DFT results

According to r²SCAN, La3Pd4Sn7 in No. 12 has an elastic constant C44 of 34.9 GPa, an elastic constant C55 of 23.0 GPa, an elastic constant C66 of 31.8 GPa, an elastic constant C15 of -9.2 GPa, an elastic constant C25 of 1.7 GPa and an elastic constant C35 of 0.2 GPa.

At the r²SCAN level, NbV5C3 in No. 12 shows a number of 4d electrons per niobium atom in filled states of 4.2, a DOS-weighted average of E − EF over occupied Nb 4d states of -3.15 eV, a number of 3d electrons per vanadium atom in filled states of 3.8, a DOS-weighted average of E − EF over occupied V 3d states of -2.35 eV, a number of 2p electrons per carbon atom in filled states of 3.3 and a DOS-weighted average of E − EF over occupied C 2p states of -4.55 eV.

According to r²SCAN, HfIr6Al5 in No. 71 has an elastic constant C11 of 390 GPa, an elastic constant C12 of 195 GPa, an elastic constant C13 of 158 GPa, an elastic constant C22 of 314 GPa, an elastic constant C23 of 192 GPa and an elastic constant C33 of 391 GPa.

At the r²SCAN level, BaCeCuS4 in P21/m shows a Cu quadrupolar coupling magnitude of 23.6 MHz and a frequency of the uppermost Cu NQR line of 13.1 MHz.

According to r²SCAN, Th6AsP2S3 in No. 12 has a volume-normalized absorption cross section of a small nanosphere in water (400–700 nm) of 34 μm²/μm³ and a volume-normalized absorption cross section of a small nanosphere in water (700–1350 nm) of 5.7 μm²/μm³.

At the r²SCAN level, Hf3VGa2N2 in No. 156 shows a shear modulus of 105 GPa, a Young's modulus of 259 GPa, a Poisson's coefficient ν of 0.24, a D_calc of 10.7 g/cm³, a bulk modulus of elasticity of 164 GPa and a universal elastic anisotropy index of 0.16.

According to r2SCAN+rVV10, Bi in No. 59 has a NN Bi–Bi separation of 3.07 Å.

According to r²SCAN, CdReF6 in R-3 has a magnetic moment of 0.00 μB per atom.

According to r2SCAN+rVV10, Cs6PoCl4 in No. 63 has a number of 5p electrons per cesium atom in filled states of 6.0, an occupied Cs 5p band centre relative to the VBM of -9.01 eV, a number of 6p electrons per polonium atom in filled states of 5.3, an occupied Po 6p band centre relative to the VBM of -0.44 eV, a number of 3p electrons per chlorine atom in filled states of 5.8 and an occupied Cl 3p band centre relative to the VBM of -3.41 eV.

According to r²SCAN, WCoRu in No. 46 has a (ρλ)_max (worst transport axis) of 17.7 ×10⁻¹⁶ Ω m² and a spin polarization of the current of -12 %.

According to r²SCAN, Ir2VAl in No. 123 has a magnetic moment of 0.00 μB per atom.

According to HSE, K2Ru(OH)6 in P-1 has a theoretical electronic band gap of 2.34 eV.

According to r2SCAN+U, Na2PbNiF8 in Cmmm has a largest on-site spin moment (sphere-integrated) of 1.72 Bohr magnetons.

At the r²SCAN level, CrCu5Ga2 in P4/mmm shows a number of 4p electrons per gallium atom in filled states of 2.9 and a DOS-weighted average of E − EF over occupied Ga 4p states of -3.78 eV.

According to r2SCAN+rVV10, Y6CTe3Se2 in No. 12 has a formation energy per atom of -1.62 eV atom⁻¹.

According to r²SCAN, Y2Fe3Si5 in No. 72 has an Y 4d projected DOS at the Fermi level (states/eV per Y atom) of 0.24, a Fe 3d projected DOS at the Fermi level (states/eV per Fe atom) of 0.55 and a Si 3p projected DOS at the Fermi level (states/eV per Si atom) of 0.11.